Computed values

When the (10-11) surface of Ir2Cu3 (R-3m) (4.6 Å film) is calculated with DFT (PBEsol), the work function is 5.07 eV.

We ran HSE06 hybrid DFT on V$_{5}$W$_{4}$Ru(110) (#123) (8.6 Å thick film) and found that its work function is 4.87 eV.

When a sheet of TaMoS4 (Pmma) (2 layers) is calculated with DFT-LDA, the work function is 6.30 eV.

We ran DFT-LDA on Ru$_{3}$Ga$_{2}$Al(010) (#65) (19.0 Å thick film) and found that its work function is 4.96 eV.

When LaRhGa(10$\bar{1}$0) (#189) (18.4 Å thick film) is calculated with DFT (PBEsol), the work function is 2.71 eV.

We ran optB88-vdW on PdAu(100) (#51) (9.3 Å thick film) and found that its work function is 5.65 eV.

We ran DFT (PBEsol) on the (010) surface of MnFe7 (Cmmm) (7.9 Å film) and found that its work function is 4.99 eV.

We ran HSE06 hybrid DFT on the (001) surface of V4CuTe8 (F-43m) (5.4 Å film) and found that its work function is 5.14 eV.

We ran r²SCAN+rVV10 on CaZnIn(10$\bar{1}$0) (#189) (6.3 Å thick film) and found that its work function is 2.96 eV.

When VMo$_{4}$(0001) (#166) (4.5 Å thick film) is calculated with DFT (PBEsol), the work function is 3.81 eV.

We ran HSE12s on the (010) surface of Ti3Ir2CuGaAl2 (Amm2) (6.2 Å film) and found that its work function is 4.59 eV.

When the (001) surface of WRh2 (I41/amd) (5.7 Å film) is calculated with HSE06 hybrid DFT, the work function is 4.92 eV.

We ran SOGGA on SrLa$_{5}$Ag$_{6}$(010) (#65) (8.0 Å thick film) and found that its work function is 2.90 eV.

When a two-dimensional crystal of Hf$_{2}$Ti$_{2}$VSe$_{10}$ (#12) (1-layer) is calculated with HSEsol (remark: doubtful: this k-mesh is coarse for a metal), the work function is 6.02 eV.

We ran r²SCAN+SOC on SrIrBN(100) (#129) (5.6 Å thick film) and found that its work function is 3.55 eV.

When YbHg$_{2}$(10$\bar{1}$1) (#191) (10.6 Å thick film) is calculated with HSE06 hybrid DFT, the work function is 3.40 eV.

We ran HSE06 hybrid DFT on NbPd(100) (#12) (4.5 Å thick film) and found that its work function is 4.22 eV.

When Ti$_{3}$Ru(110) (#123) (8.6 Å thick film) is calculated with rVV10, the work function is 4.34 eV.

We ran SCAN+rVV10 on MgLa$_{2}$(001) (#63) (11.4 Å thick film) (remark: doubtful: the cells may differ in a second way, such as a distortion that only some of them made, so their differences needn't come from the stated change) and found that its work function is 3.24 eV.

When the (010) surface of DyTaO4 (P2/c) (10.9 Å film) is calculated with DFT (PBEsol) (remark: not the ground state), the work function is 5.71 eV.

We ran vdW-DF3-opt1 on Au$_{3}$AgSn$_{3}$(10$\bar{1}$1) (#148) (12.9 Å thick film) and found that its work function is 4.44 eV.

We ran HSE12s on Y$_{2}$RuCo(110) (#225) (14.1 Å thick film) (remark: doubtful: the cells may be in different spin or electronic states, so their differences needn't come from the stated change) and found that its work function is 3.27 eV.

When a film, in (110) orientation, of MgScZr$_{2}$ (around 9 angstroms thick, outermost magnesium swapped out for lithium) is calculated with r2SCAN meta-GGA, the work function is 3.46 eV.

When a sheet of InBi2Se4 (R-3m) (2 layers) is calculated with LDA+SOC, the work function is 5.00 eV.